Simulation summary

When a-(SiO2)0.969(La2O3)0.031 is calculated with DFT (r2SCAN) (remark: a learned potential made the glass), the zero-frequency dielectric constant is 4.29.
We ran hybrid DFT (HSE06) on a-Ga11.5Ge22As24S42.5 (at.%) (remark: a learned potential made the glass) and found that its calculated electronic gap not counting tail states is 2.09 eV.